Simulation summary

When MgHgZnTe3 (space group P3m1) is calculated with DFT (PBEsol) (remark: without LO-TO splitting), the highest phonon wavenumber at q = 0 (without LO–TO splitting) is 264 cm⁻¹.
When CaSn (space group Cmcm) is calculated with DFT (LDA) (remark: doubtful), the mean carrier speed at the Fermi energy is 3.742 10⁵ m/s.
When rutile GeO2 (space group P42/mnm) (+1.5% biaxial strain in the (001) plane) is calculated with optB86b-vdW, the total energy per atom referenced to zero strain is 4.194 meV atom⁻¹ and the avg. in-plane stress (+ = tension) is 4.895 GPa.
When TiMoC (space group I-4m2) is calculated with PET-MAD-S 1.6 (machine-learned potential), the compression modulus is 193 GPa.
When KTaO3 (space group Pm-3m) ((001) plane strained biaxially by +2%, remaining dimensions unchanged) is calculated with LAK, the total energy per atom referenced to zero strain is 14.89 meV atom⁻¹ and the avg. in-plane stress (+ = tension) is 9.429 GPa.
When ordered Mg0.5Hg0.5S (space group P-4m2) (uniaxial strain ∥ [001]: -2%) is calculated with PBE0, the calculated E_g is 2.87 eV.
We ran DFT (r2SCAN) on AgAl3 (space group I4/mmm) and found that its basal-plane resistivity due to electron-phonon scattering at 300 K is 5.732 uOhm cm, its phonon-induced electrical resistivity in the c direction at 300 K is 6.352 uOhm cm, its electron-phonon mass enhancement parameter λ is 0.520 and its electron MFP at 300 K is 11.95 nm.
When Pt (Fm-3m) is measured, the shear modulus is 61 GPa (polycrystal, 291 K, pure, cast), the Young's modulus is 170 GPa (fcc), the C11 is 346.7 GPa (fcc, 298 K), the C12 is 251 GPa (cubic, single crystal, 298 K), the C44 is 76.5 GPa (fcc) and the Poisson's ratio is 0.38 (fcc, commercial purity). When Pt (space group Fm-3m) is calculated with MACE-MPA-0 (machine-learned potential), the Hill shear modulus is 49.09 GPa, the polycrystalline Young's modulus (Hill) is 138.2 GPa, the elastic modulus C11 is 292.8 GPa, the elastic modulus C12 is 228.8 GPa, the elastic modulus C44 is 65.46 GPa and the polycrystalline Poisson's ratio ν (Hill average) is 0.408.
We ran DFT (PBEsol) on CdBeSSe (space group P3m1) and found that its direction-averaged hole mass m_h (harmonic mean) is 0.449 m0, its Hill shear modulus is 26.76 GPa, its polycrystalline Young's modulus (Hill) is 70.67 GPa, its elastic modulus C11 is 93.83 GPa and its elastic modulus C12 is 44.26 GPa.
When CuAl2-type AgIn2 (at 2 GPa) is calculated with DFT (PBEsol), the basal-plane resistivity due to electron-phonon scattering at 300 K is 8.621 uOhm cm, the phonon-induced electrical resistivity in the c direction at 300 K is 9.728 uOhm cm, the electron-phonon mass enhancement parameter λ is 0.561 and the electron MFP at 300 K is 10.99 nm.
Measurements on PbS (cubic, Fm-3m) find a band gap of 0.41 eV (298 K). When zinc-blende PbS is calculated with r2SCANh, the calculated E_g is 1.31 eV.
In experiments on BeTe (F-43m) at ambient pressure, the smallest direct gap is 4.1 eV (298 K). We ran DFT (PBE) on BeTe (space group F-43m) (at 4 GPa) and found that its calculated direct band gap is 3.563 eV.
When NbRh2Al (space group P4/mmm) is calculated with DFT (PBEsol), the density is 9.507 g cm⁻³, the average distance from each atom to its closest neighbor is 2.615 Å, the unit cell dimension a is 2.868 Å, the lattice parameter c is 6.914 Å and the ⟨d_NN⟩ (Rh site, 14-fold coordination) is 2.838 Å.
When BaMg2Sb2 (space group P-3m1) (at 3 GPa) is calculated with DFT (PBEsol), the electron band mass is 0.31 m0.
We ran DFT (r2SCAN) on Zr3Al (space group Pm-3m) (at 6 GPa) and found that its density of electronic states g(E) within roughly 0.2 eV on either side of the Fermi level is 0.655 states/eV per atom and its mean carrier speed at the Fermi energy is 3.580 10⁵ m/s.
We ran DFT (PBEsol) on chalcopyrite ZnSiAs2 (space group I-42d) and found that its Hill shear modulus is 44.28 GPa, its polycrystalline Young's modulus (Hill) is 111.1 GPa, its elastic modulus C11 is 116.7 GPa, its elastic modulus C12 is 53.28 GPa and its elastic modulus C13 is 55.98 GPa.